Computed values

F-covered amorphous HfO$_{2}$ (6.7 F atoms/nm²), ligand transfer F* + GaCl3 → Cl* + GaFCl2, which hands Cl to a top Hf atom (originally bonded to 5 F and 1 O), surface unit cell of 1.19 nm²
functional: r2SCAN+rVV10
remark: one patch of a glass that a learned potential made; the surface is metastable, as it has a lower form
chlorine-hafnium distance in the transition-state geometry, for the bond that forms: 2.47 angstrom
gallium-fluorine distance in the transition-state geometry, for the bond that forms: 1.84 angstrom
gallium-chlorine distance in the transition-state geometry, for the bond that breaks: 3.13 angstrom
fluorine-hafnium distance in the transition-state geometry, for the bond that breaks: 2.16 angstrom
ν$_{imag}$ of the transition state (lower bound): 75 cm-1